First-principles data

compound & space group & method & remark & formation energy from the elements [eV per atom] \\
\hline
Cd5S2Se2Te & Imm2 & GGA-PBEsol & - & -0.5 \\
orthorhombic KScNb₂O₆ & Amm2 & SevenNet-0 (machine-learned potential) & - & -2.5 \\
trigonal TiAlN & P31m & GGA-PBE & - & -0.7 \\
MoTeO6 & Pmn21 & GGA-PBE & doubtful: it includes the strain energy of another functional's geometry & -1.0 \\